Calculated properties

- Ir3PtAl4 (P4/mmm), (110) surface plane, film 10.3 angstroms in thickness: r²SCAN density of electronic states g(E) within roughly 0.2 eV on either side of the Fermi level 0.442 states/eV per atom
- PdAu3In2 (C2/m), (001) surface plane, film 8.9 angstroms in thickness: HSE (remark: doubtful) density of electronic states g(E) within roughly 0.2 eV on either side of the Fermi level 0.267 states/eV per atom
- La2Sb (P4/nmm), (101) surface plane, film 8.2 angstroms in thickness: HSE density of electronic states g(E) within roughly 0.2 eV on either side of the Fermi level 0.860 states/eV per atom
- Cu2In2Sb (C2/m): r²SCAN density of electronic states g(E) within roughly 0.2 eV on either side of the Fermi level 0.322 states/eV per atom
- MgLaSn (I4/mmm): HSE density of electronic states g(E) within roughly 0.2 eV on either side of the Fermi level 0.401 states/eV per atom
- Ta3Pd (Cmmm), (100) surface plane, film 5.2 angstroms in thickness: r²SCAN+SOC density of electronic states g(E) within roughly 0.2 eV on either side of the Fermi level 1.048 states/eV per atom
- TiNb (Pm-3m): GGA-PBEsol density of electronic states g(E) within roughly 0.2 eV on either side of the Fermi level 1.917 states/eV per atom, average band velocity magnitude at EF 3.941 10⁵ m/s
- CoPt4Ni (P4/mmm), (110) surface, 5.7 Å film: r²SCAN density of electronic states g(E) within roughly 0.2 eV on either side of the Fermi level 1.057 states/eV per atom, near-EF spin polarization -33.21 %, max. atomic spin moment ms 2.357 μ_B
- Rh2AgZn3 (Cmmm): rev-vdW-DF2 density of electronic states g(E) within roughly 0.2 eV on either side of the Fermi level 0.165 states/eV per atom
- Ca8Mg2Rh, (001) film, about 13 Å thick (on the ordered crystal's own axes), with Ba for the outermost Ca: r²SCAN density of electronic states g(E) within roughly 0.2 eV on either side of the Fermi level 0.996 states/eV per atom
- CuAl4 (R-3m), (10-11) surface plane, film 7.3 angstroms in thickness: GGA-PBEsol (remark: doubtful) density of electronic states g(E) within roughly 0.2 eV on either side of the Fermi level 0.339 states/eV per atom
- Hf3Si (I4/mmm), (100) surface plane, film 8.2 angstroms in thickness: WC density of electronic states g(E) within roughly 0.2 eV on either side of the Fermi level 1.180 states/eV per atom
- BaMgSnAs2 (Cmc21), (100) surface plane, film 6.8 angstroms in thickness: WC density of electronic states g(E) within roughly 0.2 eV on either side of the Fermi level 0.266 states/eV per atom
- RhCo3Ni2Al6 (C2/m), (001) surface plane, film 18.3 angstroms in thickness: HSE density of electronic states g(E) within roughly 0.2 eV on either side of the Fermi level 0.208 states/eV per atom, near-EF spin polarization 19.94 %, max. atomic spin moment ms 1.609 μ_B
- ordered Hf0.5Ti1.5P (I4mm): r²SCAN density of electronic states g(E) within roughly 0.2 eV on either side of the Fermi level 0.502 states/eV per atom
- Ru3Rh (Imm2), (100) surface plane, film 4.0 angstroms in thickness: GGA-PBEsol density of electronic states g(E) within roughly 0.2 eV on either side of the Fermi level 1.831 states/eV per atom